Simulation summary

With r2SCAN+rVV10, we obtain for a surface O atom (bonded to 2 Hf, and to Cl of the adsorbate; level with the adsorbate-free surface's top heavy atom) beside reacted ClF3 (split into ClF2 (on Hf and O) and F (on Hf)) on hydroxylated monoclinic HfO₂(001) surface (7.6 bridging OH/nm²) (coverage 0.95 per nm²) (remark: other products may be lower) a length of the shortest oxygen–hafnium bond of 2.28 Å, a length of the longest oxygen–hafnium bond of 2.30 Å and an oxygen–chlorine bond distance to the adsorbate of 1.59 Å.